DFT results

CSi9 (Imm2)
functional: DFT-PBEsol
remark: without LO-TO splitting
top zone-centre optical mode: 728 cm⁻¹

CuSc$_{2}$ZrO (P4/mmm)
functional: DFT-r2SCAN
remark: without LO-TO splitting
top zone-centre optical mode: 552 cm⁻¹